DFT results

| formula | space group | system | method | remark | result |
|---|---|---|---|---|---|
| Hf4IrAu | P4/mmm, tetragonal | - | DFT-PBEsol | - | average DOS within approximately ±0.2 eV of the Fermi level 0.504 states/eV per atom |
| RbLiWO4 | I-4 | -3.6% uniaxial strain along [001] | r²SCAN0 | - | theoretical band gap 7.71 eV |
| NaLiLaScTe4 | P2/m | - | DFT-PBEsol | doubtful | me* 0.47 mₑ |
| Mg2AuSn | P4/mmm, tetragonal | - | PET-MAD-S 1.6 (machine-learned potential) | - | VRH shear modulus G 16.97 GPa; isotropic Young's modulus in the Voigt–Reuss–Hill (VRH) scheme 46.38 GPa; single-crystal elastic constant C11 81.23 GPa; single-crystal elastic constant C12 48.33 GPa; single-crystal elastic constant C13 47.69 GPa; single-crystal elastic constant C33 73.07 GPa |
| Mg2In3GaO8 | R-3m, rhombohedral | - | PET-OMAD-S (machine-learned potential) | - | lowest zone-centre optic mode frequency (negative when imaginary) 82.69 cm⁻¹; direction-averaged lattice contribution to the thermal conductivity at 300 K 15.45 W/(m·K); lattice contribution to the thermal conductivity normal to the c axis at 300 K 15.28 W/(m·K); lattice thermal conductivity in the c direction at 300 K 15.79 W/(m·K); directionally averaged lattice thermal conductivity at 300 K without isotope scattering 15.51 W/(m·K) |
| RbLiZnO2 | P3m1, trigonal | - | DFT-HSE06 | - | theoretical minimum direct energy gap 3.237 eV |
| Al3BP4 | P-4m2, tetragonal | in the unit cell of Ga3BP4 | DFT-r2SCAN | - | mean nearest-neighbor separation 2.242 Å; avg. NN distance at the Al site (4 neighbors) 2.320 Å |
| In3GaP2Sb2 | R3m | +3.6% biaxial strain in the (0001) plane, other dimensions held | DFT-PBEsol | - | lowest zone-centre optic mode frequency (negative when imaginary) 32.29 cm⁻¹ |